First-principles data

Crystal	Space group	Case	Functional	Result
Al3B5N8	Pmm2, no. 25	pressure: 3 GPa	rev-vdW-DF2	longest distance from B to its first shell of neighbours 1.601 Å; change in volume -6.535 %
CoNiB2	Amm2, no. 38	-	GGA-PBEsol	longest distance from B to its first shell of neighbours 2.130 Å
AlBN2	Pm	-1.2% biaxial strain in the (001) plane	rev-vdW-DF2	longest distance from B to its first shell of neighbours 1.375 Å; strain normal to the (001) plane 0.556 %
FeB	Pnma	-	GGA-PBEsol	longest distance from B to its first shell of neighbours 1.793 Å
CrWB2	Amm2, no. 38	-	LDA	longest distance from B to its first shell of neighbours 1.789 Å
In3BAs4	Pm, no. 6	uniaxial strain ε = +1.5% along [010]	GGA-PBE	longest distance from B to its first shell of neighbours 2.395 Å; mean transverse strain -0.354 %
B2NP	Pmm2, no. 25	-	rev-vdW-DF2	longest distance from B to its first shell of neighbours 1.556 Å
AlB5P6	Amm2, no. 38	pressure: 1.5 GPa	PBE+D3(BJ)	longest distance from B to its first shell of neighbours 1.937 Å; change in volume -4.413 %